Computed values

DFT-HSE06 predicts that a substitutional H impurity at the N site in monoclinic Al$_7$BN$_8$ in Cm (an ordered alloy, on the 2a site with 1 B + 3 Al neighbours at a mean 1.83 Å) (remark: the host's gap may be too narrow) has a (+2/0) defect level above the top of the valence band of 2.90 eV and a (+2/0) defect level below the bottom of the conduction band of 2.16 eV. B2GP-PLYP-D3(BJ)//ωB97X-D3(BJ) predicts that gaseous Nb(SH)3 (name: tris(sulfanyl)niobium) (remark: not checked against measurements) has an E(neutral) − E(anion) at the rearranged anion geometry of 2.25 eV. RPBE on rescaled r2SCAN geometries predicts that an unsupported (110) film with a thickness of 1.35 nm, made of cubic W in Im$\bar{3}$m (6 atomic layers) has a density of states at the Fermi level of 0.602 states/(eV atom). scalar-relativistic CCSD(T) gives an isolated neutral I–Hf atom pair (lowest electronic state found, head-on collision, by centre-of-mass energy) (remark: not checked against measurements; lacks spin-orbit coupling, which matters here) a minimum approach distance at an energy of 30 eV of 1.578 angstrom and a minimum approach distance at an energy of 100 eV of 1.270 angstrom. ωB97X-D3(BJ) gives the formation of Si(OCH$_2$)(OCH$_3$)$_3$ and H$_2$ from Si(OCH$_3$)$_4$ and a free H atom via gas-phase abstraction a ΔS of reaction at 1 bar and 298 K of 31.7 J/(mol K) and a ΔZPE_rxn of -11.3 kJ mol⁻¹. r2SCAN on r2SCAN+rVV10 geometries gives an interstitial Li at the 180° domain wall on (010) in polar orthorhombic (Pca21) Hf0.5Zr0.5O2 (with the tetragonal pattern reversed and the polar layers in register, which is locally Pbca, cations ordered in planes that alternate along c, charge +1, defect at (0, 0, 0.5) of the non-polar parent's cell, one defect per 53 Å² of wall) (remark: not checked against measurements; uncorrected for its images' field, which can attract the wall) a defect–domain-wall binding energy (positive = attractive) of -0.002 eV and a magnitude of the energy change of the defect from one domain to the other of 0.000 eV. DFT-r2SCAN predicts that ZnO (space group P63mc) doped with 1.2×10²¹ cm⁻³ Y (2.78% of the Zn sublattice) (periodic array of neutral dopants, at the undoped r2SCAN lattice, no spin-orbit coupling) (remark: not checked against measurements) has a rigid-band E$_F$ − E$_{CBM}$ of the pure host at equal electron concentration of 1.216 eV and a DOS at the Fermi level in the rigid-band approximation (undoped host, same electron density) of 2e+21 per eV per cm³. r2SCAN+rVV10 gives (cyclopentadienyl)trimethoxohafnium adsorbed on NH$_2$/NH-terminated amorphous Si$_3$N$_4$ (4.3 NH$_2$/nm², 4.3 NH/nm²) (1.16 nm² cell) (remark: one patch of a glass that a learned potential made; the slab has a lower form) a nearest-neighbor distance from the molecule's O to surface Si of 1.86 angstrom, a nearest-neighbor distance from the molecule's Hf to surface N of 2.36 angstrom, a nearest-neighbor distance from the molecule's O to surface H of 2.13 angstrom, a maximum Hf-O bond elongation upon adsorption of 12 % and a q$_{Bader}$ of the adsorbed molecule of -0.14 e. r2SCAN+rVV10 gives the reaction [C4H9S]* + HfCl4 → Cl* + [C4H9S]HfCl3 at a full inhibitor layer of butanethiol (bound by BuSH + OH* → C4H9S* + H2O; 5.6 per nm²), less one molecule per cell, on Cu2O(100) with 5.6 bridging OH per nm² (a model of copper's native oxide) (1.43 nm² cell) (remark: not checked against measurements) an overall reaction energy, separated reactants to separated products of 1.28 eV. HSE06-D3(BJ)//r2SCAN+rVV10 gives the reaction Hf(HCOO)2* + Cl* + HCOOH(g) → Hf(HCOO)3* + HCl(g) at a top Hf atom (originally bonded to 4 O and 3 Cl) on chlorinated monoclinic HfO2(-111), with 9.2 Cl per nm² (1.31 nm² cell) (remark: not checked against measurements; includes the strain of a crowded layer; may include a rearrangement of the surface) a ligand-uptake reaction energy of -0.10 eV. RPBE//rev-vdW-DF2 gives chlorine transfer from adsorbed bis(cyclopentadienyl)scandium chloride to adsorbed Al(C$_2$H$_5$)$_2$ giving surface-bound ScCp2 and Al(C$_2$H$_5$)$_2$Cl on Al$_3$Sc(111) terminated by aluminum and scandium (remark: the path may rise further; only an estimate, as no saddle converged) an energy barrier measured from the isolated adsorbed reactants of 1.20 eV. ωB97M-V/C-PCM//B3LYP-D4 predicts that the aqueous cleavage of the Ge-F bond of Ge(OH)3-F by H2O2 (keeping its O-O bond) (3 further explicit waters, etchant at 1 mol/L, associative path) (remark: this method missed its lab check) has an overall free-energy barrier ΔG‡ (25 °C, largest climb from the reactants or any earlier minimum) of 48.3 kJ mol⁻¹ and a lg(k/s⁻¹) per bond from Eyring theory at 25 °C and c(etchant) = 1 mol/L of 4.3.